Mg₅Pd₂In₄ in P2₁/c by r2SCAN, for the best-conducting or the mean polarisation -> ħω_p of the lowest plasmon (most conductive polarisation or polarisation average) 11.51 eV
K2TlGdI6 in R3 by r2SCAN+rVV10, with HSE06's ε∞ -> static dielectric constant κ 7
Ti₂BN in Cmcm by r2SCAN+rVV10 -> density 4.99 g/cm^3, energy relative to competing phases 18 meV atom⁻¹, cohesive energy (E_coh) 6.71 eV per atom, D(E_F) 0.34 per eV per atom
ordered Mg₀.₂Zn₀.₈S in P3m1, (112̄1) slab by r²SCAN -> specific surface energy 0.6 J/m2